r2SCAN with half a core hole predicts that an O atom (of a hydroxyl; neighbours Zn at 2.00 Å (which has 5 O), Zn at 2.05 Å (4 O), In at 2.21 Å (5 O); H at 1.001 Å; 1.0 Å from the defect) at interstitial H (charge +1; as a hydroxyl; nearest metals Zn at 2.4 Å, Zn at 2.4 Å, In at 2.5 Å, Ga at 2.6 Å and Ga at 2.9 Å) in a-InGaZnO₄ (cooling rate 3 K/ps) (broadened by 1 eV, energy scale aligned to the experimental peak of ZnO) (remark: such values missed their lab check; a learned potential made the glass; includes a lasting rearrangement of the glass) has an O K-edge onset energy (σ = 0.25 Mb) of 534.00 eV, a center of mass of the O K-edge XAS spectrum between 528 and 548 eV of 540.18 eV, an energy of the 1st of 2 peaks in the oxygen K-edge X-ray absorption spectrum of 539.6 eV and an energy of the 2nd of 2 maxima in the oxygen K-edge X-ray absorption spectrum of 546.3 eV.
HSE06 on r2SCAN geometries gives a Zn atom (bonded to 4 O; 2.50 Å from the defect) at interstitial H (charge +1; as a hydroxyl; nearest metals Zn at 2.5 Å, In at 2.6 Å, In at 2.7 Å, In at 3.1 Å and Zn at 3.1 Å) in amorphous indium-zinc oxide (2:1 In:Zn) (remark: such values missed their lab check; a learned potential made the glass; includes a lasting rearrangement of the glass) a ⁶⁷Zn quadrupolar coupling constant C_Q of 23.3 MHz.
HSE06 (partly with r2SCAN force constants) + T-matrix and Boltzmann transport predicts that Cl replacing P in zinc-blende InP in F4̄3m, #216 (neutral charge state, relaxed off-site Cl, interstitial-vacancy-like configuration) (remark: the same calculation in r2SCAN missed its lab check; rough, as an atom is too loosely held to be harmonic) has a lattice thermal conductivity (LTC) with 1 × 10^17 defects/cm^3 at T = 300 K of 69.7 W m-1 K-1, a lattice thermal conductivity at 300 K for a defect concentration of 1 × 10¹⁸ cm⁻³ of 58.7 W m-1 K-1, a k_L (300 K, defect conc. 1e19 cm⁻³) of 35.3 W m-1 K-1 and a κ_L at 300 K with 1 × 10²⁰ defects/cm³ of 14.1 W m-1 K-1.
rev-vdW-DF2 predicts that the band of the rock of CH3 bonded to C (mixed with the twist of CH2 bonded to C and Ir; twist of CH2 bonded to C and Zn; the highest in wavenumber of 3 such; 2 modes per cell) at the reacting site before the step ZnEt* → Zn* + Et* (earlier: ZnEt2 dissociates at its bond to Et) on clean Ir(111) (in-plane cell area of 1.0 nm²) (remark: such values missed their lab check in r2SCAN+rVV10) has an intensity-weighted band centre (harmonic) of 1195 1/cm.
DFT-HSE06 gives Sn replacing Si adjacent to a H interstitial in alpha-quartz SiO₂ in P3₂21, #154 (spin magnetic moments of 0 and 1 μB in charge states +1 and 0, respectively) (remark: such values missed their lab check) a PL FWHM (0 K, hole capture, initial charge 0) of 0.58 eV.
LAK on r2SCAN geometries gives an O atom (bonded to 1 In and 2 Ga; 3.83 Å from the defect) at interstitial H (charge -1; as a hydroxyl; nearest metals In at 2.5 Å, In at 2.6 Å, In at 2.8 Å, In at 3.0 Å and In at 3.3 Å) in amorphous In-Ga oxide (In:Ga = 3:1) (remark: such values missed their lab check; a learned potential made the glass; it may ionize in a larger cell; metals trap two of the electrons, and in HSE06 such forms are almost never as stable as charge +1) a NQCC C_Q for ¹⁷O of 4.78 MHz.
DFT-r2SCAN predicts that a Si vacancy close to the SiO₂/strained Si₀.₇₅Ge₀.₂₅(110) interface (in-plane lattice constant of Si) (in the Si₀.₇₅Ge₀.₂₅, 4.7 Å away from interface 1, site bonded to 1 germanium and 3 silicon atoms) (remark: one site in one model; the same calculation in HSE06 missed its lab check) has an effective U for charge state 0 of 0.85 eV, an effective U for charge state -1 of 0.25 eV and an effective U for charge state -2 of 0.44 eV.
PBEsol ΔSCF on HSE06 geometries gives a Si atom (bonded to 2 O at 1.59 to 1.60 Å and 2 N at 1.65 to 1.83 Å; 2.8 Å from the defect's centre; 3.9 Å into the amorphous Si2N2O from the interface) at an O vacancy (charge +2; 2.8 Å into the amorphous Si2N2O from the interface) in a stack of Si₂N₂O/Si(001) (remark: atoms' shifts narrowly missed their lab check; one small model of the interface; the frozen core made Si's shifts 12% too large in test molecules; includes this model's interface dipole) a Si 2p core-level binding-energy shift ΔE_B from the average peak position inside the pristine silicon of 3.90 eV, an initial-state Si 2p CLS vs. the mean line of the defect-free Si interior of 2.15 eV and a Si 2p final-state shift, referenced to the mean peak position in the interior of the pristine Si of 1.75 eV.
r2SCAN with half a core hole predicts that the mean spectrum of 8 random O atoms in amorphous In-Ga-Zn oxide (In:Ga:Zn = 3:2:1) (defect-free, quenched sample 5, 1 eV broadening, energy scale calibrated to ZnO's measured peak) (remark: such values missed their lab check; a learned potential made the glass) has an O K-edge onset energy (σ = 0.25 Mb) of 531.86 eV, a center of mass of the O K-edge XAS spectrum between 528 and 548 eV of 538.65 eV, an energy of the 1st of 3 peaks in the oxygen K-edge X-ray absorption spectrum of 534.4 eV, an energy of the 2nd of 3 maxima in the oxygen K-edge X-ray absorption spectrum of 535.9 eV and a position of the 3rd of 3 oxygen K-edge X-ray absorption peaks of 537.9 eV.
DFT-HSE06 predicts that Mg replacing Hf adjacent to Sr replacing Hf in HfZrO₄ in Pc, #7 (polar orthorhombic phase, Hf and Zr in alternate (001) planes, charge -1, spin 1/2, about C1 symmetry, nucleus: Zr with 7 O at 2.04 to 2.50 Å, 3.46 Å from the atom with the most spin) (remark: this charge is never the stable one) has an e²qQ/h (⁹¹Zr) of -67.1 MHz, an EFG asymmetry parameter η of 0.25, an integrated spin magnetization in the atom's Voronoi volume of -0.002 electrons, an atomic s spin population ρ_s (PAW sphere) of -0.001 electrons and a d contribution to the site's PAW-sphere spin magnetisation of -0.002 electrons.
harmonic transition-state theory on rev-vdW-DF2 predicts that the reaction SiCl(CH3)3* → SiCl(CH3)2* + CH3* on W(110) (remark: this method missed its lab check on barriers; the path may rise further; a lower path, on which other bonds change too, may exist; only an estimate, as no saddle converged; further bonds break past the saddle) has a log10 k_f(200 °C) in s⁻¹ of 4.5, a log10 k_f(300 °C) in s⁻¹ of 5.8, a log10 k_f(400 °C) in s⁻¹ of 6.6, a log10 of the site-normalized backward rate constant in s⁻¹ at unit coverages, 300 °C of -4.7 and a log10 of the reactive sticking coefficient at 300 °C of -4.6.
DFT-r2SCAN predicts that an O atom (neighbours Ga at 1.80 Å (which has 4 O), Ga at 1.85 Å (4 O), In at 2.24 Å (6 O); 1.92 Å from the defect) at an O vacancy (charge +2; the missing O was bonded to 3 Ga; nearest metals Ga at 2.2 Å, Ga at 2.5 Å, Ga at 2.6 Å, Ga at 2.8 Å and Ga at 3.1 Å) in amorphous indium-gallium oxide (2:1 In:Ga) (remark: not checked against measurements; a learned potential made the glass; the structure isn't a minimum in HSE06; without the cell's charged background, about 0.2 eV higher per unit of positive charge; with the core hole its sign may differ) has an O 1s BE shift (initial state only) vs. mean O BE of the defect-free film of 0.18 eV and a ΔE_B(O 1s, initial state) with respect to the same site in the defect-free cell of 0.67 eV.
LDA on r2SCAN+rVV10 geometries gives a slab model of the orthorhombic Pca21 HfO₂ (100) surface (free-standing, 6 cation layers) (polar along c, each face carrying 1 HCl per 25 Å² surface cell) (remark: not checked against measurements; the bare film is only metastable) an adsorption energy per HCl relative to the bare film (negative if favorable) of -2.133 eV.
r2SCAN on r2SCAN+rVV10 geometries gives a slab model of the orthorhombic Pca21 ZrO₂ (100) surface (free-standing, 6 cation layers) (c-axis polarization, clean 1×2 cell, 1 substitutional La on Zr and 1 substitutional F on O per 51 Å² cell, dopants in the surface layer of cations) (remark: the same calculation in r2SCAN+rVV10 missed its lab check; the doped film is only metastable) a segregation energy relative to the film center (negative if favorable) of -2.054 eV per La.
PBE0-D3(BJ) on r2SCAN+rVV10 geometries gives the reaction Si-O + H2 → Si-H + H-O of one molecule with one Si-O bond in a-La₂Si₂O₇ (one scissile bond of 1.64 Å chosen for a low-energy product, 4 O around the attacked Si, 1 Si and 2 La around the leaving O at 96° and 108° to the scissile bond) (remark: not checked against measurements; a learned potential made the glass; other bonds change too; the search is unsure in glasses with a metal) an energy of the molecular precursor state relative to the gas-phase molecule plus the empty glass of 0.13 eV.
LAK on r2SCAN geometries predicts that an O atom (bonded to 2 Ga and 1 Zn at 1.82 to 1.91 Å) in amorphous gallium-zinc oxide (5:1 Ga:Zn) (quenched, defect-free, sample ID 5) (remark: such values missed their lab check; a learned potential made the glass) has a NQCC C_Q for ¹⁷O of 4.93 MHz.
PBEsol ΔSCF on r2SCAN+rVV10 geometries gives a C atom (in C2H6In; bonded to 3 H and In; one of 2 alike) of the adsorbed product of the step N-H* + InMe3 → N-InMe2* + CH4 on Si(100)-(2×1):H,NH₂ with one of each on every dimer and all NH₂ along the same edge of the row (adsorption density 0.85 nm⁻²) (remark: not checked against measurements; the product may have lower forms) a ΔE_B(C 1s) relative to gas-phase TMIn (C bound to 3 H and In) of -1.44 eV.
harmonic transition-state theory on RPBE//rev-vdW-DF2 predicts that the reaction SiH3CH3* → CH3* + SiH3* on Si-terminated tetragonal MoSi2(112) precovered with 3.6 (Cp) per nm² (1.65 nm² cell) (remark: the barrier may be too high, as the path starts above the reactants' lowest state; the layer rearranges into a higher form than its reference, and a lower one may exist; the search may have missed a lower arrangement of the layer) has a log10 of the reactive uptake coefficient at 300 °C, excluding site blocking by the layer of -33.2.
LC-ωPBE-D3(BJ)/SMD//B3LYP-D4 gives the aqueous cleavage of the Si-C bond of Si(OH)3-CH3 (a cluster model of a low-k organosilicate) by HF (no further explicit waters, etchant at 1 mol/L, associative path) (remark: this method missed its lab check) an overall free-energy barrier ΔG‡ (25 °C, largest climb from the reactants or any earlier minimum) of 159.8 kJ/mol and a log10 of the Eyring rate constant per bond (s⁻¹) at 25 °C and 1 M etchant of -15.2.
ωB97M-V//ωB97X-D3(BJ) predicts that the protonolysis channel of the gas-phase HfF₄ + CH₃C(O)OH reaction leading to Hf(CH₃C(O)O)F₃ + HF (remark: this method missed its lab check on transition metals' reaction enthalpies) has an enthalpy of reaction at 298 K of -3.1 kJ/mol, a ΔG of reaction at 100 °C and 1 bar of 1.0 kJ/mol, a ΔG of reaction at 200 °C and 1 bar of 2.6 kJ/mol, a ΔG of reaction at 300 °C and 1 bar of 4.2 kJ/mol and a ΔG of reaction at 400 °C and 1 bar of 5.8 kJ/mol.
HISS predicts that Y on Hf's site near the interface of amorphous HfO2 on amorphous InGaZn4O7 (0.7 Å into the amorphous HfO2 from interface 1, at a site bonded to 5 O) (remark: one site in one model; shallow levels aren't counted) has a stable charge state q at E_F = E_V (amorphous InGaZn₄O₇) of 1 e and a q at E_F = E_CBM of amorphous InGaZn₄O₇ of -1 e.
DFT-HSE06 gives In interstitial near the amorphous Al₂O₃/amorphous InGaZn₄O₇ interface (4.6 Å into the amorphous Al2O3 from interface 1, bonded to 5 O at charge +3, bonded to 1 Al + 3 O at charge +1) (remark: one site in one model; includes a wider rearrangement of the stack; not converged with the cell's size; this method missed its lab check) an effective U for charge state +2 of -1.43 eV.
DFT-HSE06 predicts that an O vacancy near the interface of Hf0.5Zr0.5O2/SiO2 on Si(001) (1.7 Å into the amorphous Hf0.5Zr0.5O2 from interface 2, the first interface of SiO2 with Hf0.5Zr0.5O2, at a site bonded to 3 Hf) (remark: one site in one model; this method missed its lab check) has an isotropic HFCC (177Hf) of the atom with the largest spin population, charge state +1 of 163.0 MHz.
r2SCAN with a full core hole predicts that an O atom (of a hydroxyl; neighbours Zn at 1.95 Å (which has 4 O), Zn at 1.97 Å (4 O), Zn at 2.03 Å (4 O); H at 1.028 Å; 1.03 Å from the defect) at interstitial H (charge +1; as a hydroxyl; nearest metals Zn at 2.3 Å, Zn at 2.4 Å, Zn at 2.6 Å, Zn at 2.6 Å and Zn at 2.6 Å) in amorphous indium-zinc oxide (1:2 In:Zn) (remark: such values missed their lab check; a learned potential made the glass) has an oxygen K-edge absorption threshold shift ΔE relative to the same atom in the absence of the defect of 2.14 eV and an O K-edge XAS centroid shift vs. the same atom in the defect-free structure of 1.21 eV.
PBEsol ΔSCF on r2SCAN+rVV10 geometries gives an O atom (bonded to W, and to 3 Mo of the surface) of intact adsorbed WOCl4 on bare Mo(110) (coverage 0.89 per nm²) (remark: its lab check passed, but had no case like this; partly dissociated, with a bond stretched by over 18%; at best metastable, as a reacted form is lower) an O 1s core-level binding energy (CLBE, Fermi-level reference, aligned to one measured peak) of 531.12 eV.
r2SCAN+rVV10 predicts that initially bare α-Al2O3(0001), after replacing 7.3 O per nm² by S (surface area of 1.37 nm² per cell) (remark: a rebuilt layer, which a real surface needn't reach; from a provisional projection) has an average ICOHP of the S-Al bonds for added S coordinated to 3 Al of -4.89 eV and an avg. S-Al bond order from ICOBI, added S on 3 Al of 0.68.
PBEsol on HSE06 geometries gives Al replacing B adjacent to Be replacing B in hexagonal BN (at the measured lattice, charge 0, spin 1/2, about C1 symmetry, nucleus: Al with 4 N at 1.75 to 2.03 Å, part of the defect, 1.79 Å from the atom with the most spin) (remark: the sign means little, as η is near 1) an e²qQ/h of ²⁷Al of -12.3 MHz.
one-shot HSE06 on r2SCAN+rVV10 orbitals and geometries gives a (0001) slab in vacuum with 7 cation layers cleaved from bulk wurtzite AlN (space group P6_3mc) (2×2 cell, 3 OH⁻ on the positive face and 3 H⁺ on the negative face, 1 Ga substituting Al per 33 Å² cell, dopants in the middle layers) (remark: not checked against measurements) a solution energy (taking up wurtzite GaN and giving off wurtzite AlN) of 0.024 eV per Ga.
LAK on r2SCAN geometries predicts that an O atom (bonded to 1 Ga and 3 Zn; 3.43 Å from the defect) at interstitial H (charge -1; as H on metal; nearest metals Zn at 1.7 Å, Zn at 1.7 Å, Ga at 2.6 Å, Ga at 3.0 Å and Zn at 3.4 Å) in amorphous gallium-zinc oxide (1:1 Ga:Zn) (remark: such values missed their lab check; a learned potential made the glass; the structure isn't a minimum in HSE06; usually not the lowest form at this charge) has a NQCC C_Q for ¹⁷O of 2.96 MHz.
rev-vdW-DF2 gives the conversion of Ru(CH₃CH(CH₂)CH₃)Cl(CO)₃ + H to RuCl(CO)₃ + CH₃CH(CH₃)CH₃ (all species adsorbed) on the Al/Ru termination of RuAl(110) (remark: a much lower path may exist) a Ru-C bond length in the transition state (breaking bond) of 2.34 Å, a transition-state C–H distance for the bond being formed of 1.61 Å, a ν‡ (magnitude of the imaginary frequency, fixed slab) of 794 1/cm, a total net Bader charge of the adsorbed species in the TS geometry of -1.94 e and a zero-point energy contribution to the forward activation barrier of -0.05 eV.
PBE0-D3(BJ)/SMD//B3LYP-D4 predicts that the aqueous reaction of HF with Si(OH)₃–NHSiH₃ (a molecular model of silicon nitride) to cleave the Si–N linkage (1 extra explicit H2O, 1 M etchant, associative mechanism) (remark: this method missed its lab check; ωB97M-V's Si-N barriers are far below those from measured etch rates) has an overall free-energy barrier ΔG‡ (25 °C, largest climb from the reactants or any earlier minimum) of 63.7 kJ/mol and a log10 of the Eyring rate constant per bond (s⁻¹) at 25 °C and 1 M etchant of 1.6.
optB88-vdW on rev-vdW-DF2 geometries gives an ordered monolayer of the sulfonic acid C10H5F17O3S (R-SO3H → RSO3* + H*, R = 1H,1H,2H,2H-perfluorodecyl, H* on a surface anion) on pristine (1̄11) facet of monoclinic-phase ZrO₂ (grafting density 3.38 molecules/nm², 3 per simulation cell) (remark: not checked against measurements) a grafting energy per molecule from the vapour onto the ungrafted surface (favourable when negative) of -3.93 eV.